Simulation summary

formula, system, functional, remark, result
reduced-density amorphous InGaZnO4 (ρ = 5.24 g cm⁻³), "Zn atom (bonded to 4 O; 3.78 Å from the defect) at an O vacancy holding two H (charge +2; as one H on metal and a hydroxyl; the missing O was bonded to 2 Ga and 2 Zn; nearest metals Ga at 1.8 Å, Ga at 1.9 Å, Zn at 2.6 Å, Zn at 3.4 Å and Zn at 3.6 Å)", r2SCAN meta-GGA, such values missed their lab check; a learned potential made the glass; includes a lasting rearrangement of the glass, quadrupole coupling C_Q of ⁶⁷Zn 20.6 MHz; field-gradient asymmetry η 0.35
amorphous 1:3:6 indium-gallium-zinc oxide, "Zn atom (bonded to 4 O; 3.02 Å from the defect) at interstitial H (charge -1; as H on metal; nearest metals Zn at 1.6 Å, Zn at 1.7 Å, Zn at 2.7 Å, Zn at 3.0 Å and Zn at 3.0 Å)", HSE06 on r2SCAN geometries, "such values missed their lab check; a learned potential made the glass; usually not the lowest form at this charge; the sign means little, as η is near 1", quadrupole coupling C_Q of ⁶⁷Zn -28.1 MHz
amorphous 1:1:4 indium-gallium-zinc oxide, "Zn atom (bonded to 4 O; 3.58 Å from the defect) at an O vacancy (charge 0; the missing O was bonded to 1 In and 3 Zn; nearest metals Zn at 1.5 Å, Zn at 1.7 Å, In at 1.9 Å, Zn at 2.5 Å and Zn at 3.6 Å)", HSE06 on r2SCAN geometries, such values missed their lab check; a learned potential made the glass, quadrupole coupling C_Q of ⁶⁷Zn -20.2 MHz
amorphous 3:1:2 indium-gallium-zinc oxide, "Zn atom (bonded to 4 O; 3.67 Å from the defect) at interstitial H (charge -1; as a hydroxyl; nearest metals In at 2.6 Å, In at 2.7 Å, In at 3.0 Å, In at 3.0 Å and In at 3.1 Å)", LAK on r2SCAN geometries, "such values missed their lab check; a learned potential made the glass; the structure isn't a minimum in HSE06; it may ionize in a larger cell; metals trap two of the electrons, and in HSE06 such forms are almost never as stable as charge +1; includes a lasting rearrangement of the glass", quadrupole coupling C_Q of ⁶⁷Zn 32.6 MHz
amorphous 1:1:2 indium-gallium-zinc oxide, "Zn atom (bonded to 4 O; 3.12 Å from the defect) at an O vacancy holding one H (charge -1; as H on metal; the missing O was bonded to 1 In, 1 Ga and 2 Zn; nearest metals In at 1.7 Å, In at 2.1 Å, Zn at 2.2 Å, Ga at 2.7 Å and Zn at 3.2 Å)", r2SCAN meta-GGA, "such values missed their lab check; a learned potential made the glass; metals trap two of the electrons, and in HSE06 such forms are almost never as stable as charge +1; includes a lasting rearrangement of the glass", quadrupole coupling C_Q of ⁶⁷Zn -15.9 MHz; field-gradient asymmetry η 0.81
amorphous 4:1:1 indium-gallium-zinc oxide, "Zn atom (bonded to 4 O at 1.96 to 2.10 Å), defect-free quenched configuration #2", r2SCAN meta-GGA, such values missed their lab check; a learned potential made the glass, quadrupole coupling C_Q of ⁶⁷Zn 46.8 MHz; field-gradient asymmetry η 0.20
a-In-Zn-O (cation ratio In:Zn = 1:5), "Zn atom (bonded to 5 O; 3.48 Å from the defect) at an O vacancy (charge +2; the missing O was bonded to 2 In and 2 Zn; nearest metals In at 1.8 Å, Zn at 2.2 Å, Zn at 2.5 Å, In at 2.9 Å and Zn at 3.2 Å)", HSE06 on r2SCAN geometries, such values missed their lab check; a learned potential made the glass, quadrupole coupling C_Q of ⁶⁷Zn -22.4 MHz
a-Ga-Zn-O (cation ratio Ga:Zn = 1:1), "Zn atom (bonded to 4 O; 3.34 Å from the defect) at interstitial H (charge -1; as H on metal; nearest metals Ga at 1.6 Å, Zn at 2.4 Å, Ga at 3.0 Å, Ga at 3.2 Å and Zn at 3.3 Å)", HSE06 on r2SCAN geometries, such values missed their lab check; a learned potential made the glass; usually not the lowest form at this charge, quadrupole coupling C_Q of ⁶⁷Zn 22.5 MHz